Computed values

[TPSS] ordered Sn0.25Si1.25Ge0.5C [P3m1], substitutional As on the C site (As_C) (site 4 of 4), 1/12 substitution (remark: doubtful: it includes the strain energy of another functional's geometry): substitution energy = 0.4 eV